Simulation summary

Crystal, System, Method, Remark, Nuclear quadrupole coupling constant C_Q of ¹⁷O [MHz]
InGaZnO4 (amorphous), "O atom (bonded to 2 In, 1 Ga and 1 Zn at 1.86 to 2.35 Å), defect-free, melt-quenched sample 7", HSE06 on r2SCAN geometries, such values missed their lab check; a learned potential made the glass, 3.60
amorphous In-Ga-Zn oxide (In:Ga:Zn = 1:1:2), "O atom (bonded to 2 In and 1 Ga; 3.32 Å from the defect) at interstitial H (charge +1; as a hydroxyl; nearest metals Zn at 2.3 Å, Ga at 2.4 Å, Ga at 2.7 Å, Zn at 2.9 Å and Zn at 3.1 Å)", LAK on r2SCAN geometries, such values missed their lab check; a learned potential made the glass; includes a lasting rearrangement of the glass, 4.60